gas-phase dissociation GeH2(OMe) → GeH2 + OCH3 | B2GP-PLYP-D3(BJ)//ωB97X-D3(BJ) (remark: not checked against measurements) | 0 K bond dissociation energy 2.70 eV
gas-phase dissociative ionization e⁻ + SiH2Me → SiHMe⁺ + H + 2 e⁻ | B2GP-PLYP-D3(BJ)//ωB97X-D3(BJ) (remark: not checked against measurements) | thermodynamic energy threshold E_thr at 0 K 11.07 eV
EtI adsorbed on β-Si3N4(0001) with 6.0 NH2 and 6.0 NH per nm², coverage 0.67 per nm², intact | r2SCAN+rVV10 | substrate deformation energy E_def,sub 0.02 eV | adsorbate contribution to the deformation energy 0.00 eV | interaction energy between the deformed adsorbate and the deformed surface -0.49 eV | nonlocal vdW term of the adsorption energy -0.26 eV
diamond cubic Si [Fd-3m], Ca(i), ground-state structure at each charge state q | DD-r2SCAN (remark: the spin is unsure) | lowest principal value of the force dipole tensor at defect charge q = 0 (positive when it dilates the crystal) 11.2 eV | intermediate eigenvalue of the elastic dipole tensor in charge state 0 (positive for lattice expansion) 11.2 eV | largest eigenvalue of the defect force-dipole tensor at charge 0 (positive when the defect expands the lattice) 12.4 eV
non-crystalline InGaZnO4, Zn atom (neighbours O at 1.90, 1.97 and 2.03 Å; H at 1.65 Å; nearest metal Ga at 2.97 Å; 1.65 Å from the defect) at an O vacancy holding two H (charge +2; as one H on metal and a hydroxyl; the missing O was bonded to 3 In and 1 Zn; nearest metals Zn at 1.7 Å, In at 2.2 Å, In at 2.3 Å, In at 2.5 Å and Zn at 3.0 Å) | LAK on r2SCAN geometries (remark: such values missed their lab check; a learned potential made the glass) | ⁶⁷Zn quadrupolar coupling constant C_Q -20.6 MHz | η_Q 0.60
ReYB4 [Pbam], r²SCAN geometry, c < a < b setting | r2SCAN meta-GGA | ρ₀λ product along a (constant mean free path approximation) 20.7 ×10⁻¹⁶ Ω m² | b-axis ρ₀λ figure of merit in the constant-mean-free-path approximation 40.8 ×10⁻¹⁶ Ω m² | ρ₀λ product along c (constant mean free path approximation) 25.8 ×10⁻¹⁶ Ω m² | resistivity-mean free path product ρλ in the constant-λ approximation (from the orientationally averaged conductivity) 26.9 ×10⁻¹⁶ Ω m²
SrTiO3 perovskite with 1 W on Ti sites and 1 strontium vacancy per 8 f.u., lowest arrangement found, stress-free, space group R3, pseudocubic axes a ≤ b ≤ c | r2SCAN+rVV10 (remark: not checked against measurements; the cell is polar, so this may be a frozen ferroelectric's response; omits the quantum motion that keeps real SrTiO3 non-polar; includes local shifts around the defects) | ionic polarization calculated from formal charges 12.6 μC/cm2
amorphous Si2N2O surface model with NH2, OH and NH groups at respective areal densities of 1.7, 3.4 and 3.4 nm⁻², B2H6 adsorbed, slab cell with a surface area of 1.18 nm² | transition-state theory on r2SCAN+rVV10 (remark: not checked against measurements; one patch of a glass that a learned potential made; the slab has a lower form) | Arrhenius activation energy for molecular desorption (250 °C) 0.27 eV | log10 A (s⁻¹), molecular desorption, 250 °C 14.9 | log10 of the rate constant for non-dissociative desorption in s⁻¹ at 150 °C 11.6 | log10 of the rate constant for non-dissociative desorption in s⁻¹ at 250 °C 12.3 | log10 of the rate constant for non-dissociative desorption in s⁻¹ at 350 °C 12.7 | log10 of the rate constant for non-dissociative desorption in s⁻¹ at 450 °C 12.9
polar o-phase HfO2 (Pca2_1) doped with Y on 6.25% of cation sites, with 1.56% of the O sites vacant for charge compensation and a further 3.12% vacant uncompensated, σ = 0, one Hf30Y2O61 SQS supercell, coherent polarization reversal with polar/spacer layer exchange | DFT (PBEsol) (remark: not checked against measurements; an electronic state is unsure) | end-point energy difference of the switching path (final minus initial) at fixed dopant arrangement 17.1 meV per formula unit
gas-phase reaction CH3CHNC(CH3)NC(CH2)CH3 → CH3CHNCNC(CH2)CH3 + CH3 | rev-vdW-DF2//PBE0-D3(BJ) (remark: not checked against measurements) | Δ_rH(298 K) 310.1 kJ mol⁻¹
CHNC(CH3)NC(ads) → CNC(CH3)NC(ads) + H(ads) on the Ru(10-15) surface | RPBE//rev-vdW-DF2 (remark: not checked against measurements) | energy change of the surface reaction, each species adsorbed on its own -0.55 eV
Ba-doped antipolar orthorhombic Pbca ZrO2 with 6.25% Ba on the cation sites and 3.12% charge-compensating O vacancies on the O sites, fully relaxed, single Zr30Ba2O62 SQS | DFT (PBEsol) (remark: not checked against measurements) | pseudocubic short-axis length 5.023 Å | length of the middle pseudocubic axis 5.137 Å | length of the longest pseudocubic cell edge 5.290 Å
ScF3(100), fivefold site, reaction Sc* + 3 F* + pyridine(g) → Sc vacancy + ScF3(py)(g) (py = pyridine) at a top Sc atom (originally bonded to 5 F), A = 1.62 nm² per surface cell | HSE06-D3(BJ)//r2SCAN+rVV10 (remark: not checked against measurements; the vacancy's form may be peculiar to r2SCAN+rVV10) | overall ΔE per removed atom 4.25 eV
interstitial fluorine just below the aluminum (111) surface, most stable subsurface site within 2.15 Å of the surface, 2.0 F per nm² | BEEF-vdW on rescaled rev-vdW-DF2 geometries (remark: the same calculation in rev-vdW-DF2 missed its lab check on pure metals; reference state: has an imaginary mode, so a lower structure may lie near) | energy referenced to fluorine adsorbed on the surface 1.73 eV
Ge [Fd-3m], antimony replacing germanium at the intrinsic stacking fault on the (111) plane, in the q = +1 charge state | PBEsol on rescaled r2SCAN geometries (VASP) (remark: not checked against measurements) | ΔE_seg (site adjacent to the fault plane, nearest position, negative = segregation favored) -0.066 eV
aqueous cleavage of the Si-N bond of Si(OH)2-NH in the ring Si(OH)2NH(SiH2NH)2 (a cluster model of silicon nitride) by water, model with 3 extra explicit waters, reacting directly in pure water without forming an adduct | PBE0-D3(BJ)/SMD//B3LYP-D4 (remark: this method missed its lab check; the change with temperature is unreliable; ωB97M-V's Si-N barriers are far below those from measured etch rates) | base-10 logarithm of the per-bond Eyring rate (s⁻¹) in neat water at 80 °C -2.3 | base-10 logarithm of the per-bond Eyring rate (s⁻¹) in neat water at 160 °C -1.1